First-principles data

Formula  System  Functional  Remark  Result
the reaction Ru(dmbd)(CO)3* → Ru(dmbd)(CO)2* + CO* on Al-terminated RuAl(100)  dmbd: 2,3-dimethylbutadiene  optB88-vdW//rev-vdW-DF2  this method puts whole depositions too far uphill  ΔE$_r$ (each adsorbed species calculated separately) -1.02 eV
an isolated pair of neutral I and Re atoms  lowest electronic state found, relative to the separate atoms  scalar-relativistic r²SCAN  not checked against measurements; lacks spin-orbit coupling, which matters here  energy relative to the separated atoms at R = 2 Å 1.670 eV; energy relative to the separated atoms at R = 2.2 Å -1.245 eV; energy relative to the separated atoms at R = 2.4 Å -2.260 eV
bare Mo(110)  reaction C5H13O2Si* + H2O → C5H14O2Si + OH* at a full inhibitor layer of trimethoxy(propyl)silane (bound by Si(nPr)(OMe)3 → SiC5H13O2* + CH2O* + ½ H2; 2.0 per nm²), 1.54 nm² cell  optB88-vdW//r²SCAN+rVV10  r2SCAN+rVV10 missed its lab check on layers' densities and losses; the saddle may be that of another motion  activation barrier from the adsorbed state 0.62 eV; transition-state energy relative to the separated reactants 0.14 eV; largest local barrier along the path, from an on-path minimum 1.65 eV
Pt(111) + 8.4 F nm⁻² (terrace)  etch step *PtF4 + *F → PtF5(g) (the Pt is an adatom, and takes F from the terrace), 1.07 nm² supercell  r²SCAN+rVV10  not checked against measurements; its electronic state is in doubt  reaction energy excluding product desorption 0.31 eV; energy change to the adsorbed product in its lowest-energy binding mode found 0.20 eV